Calculated properties

Compound & Symmetry & Case & Theory & Remark & Result \\
\hline
InAl3P4 & P-43m & B on P's site, an ordered alloy & DD-RSH-CAM & - & distance from the B atom to its nearest neighbour, P (charge +4) 2.04 Å; displacement of the B atom from the lattice site (charge +4) 2.04 Å; distance from the B atom to its nearest neighbour, Al (charge +1) 2.32 Å; displacement of the B atom from the lattice site (charge +1) 0.06 Å; distance from the B atom to its nearest neighbour, Al (charge 0) 2.18 Å; displacement of the B atom from the lattice site (charge 0) 0.08 Å \\
InAlP₂ & P-4m2 & B atom occupying a P lattice site & DD-RSH-CAM & this charge state isn't settled & distance from the B atom to its nearest neighbour, P (charge +4) 1.93 Å; displacement of the B atom from the lattice site (charge +4) 2.89 Å; distance from the B atom to its nearest neighbour, Al (charge +1) 2.20 Å; displacement of the B atom from the lattice site (charge +1) 0.21 Å \\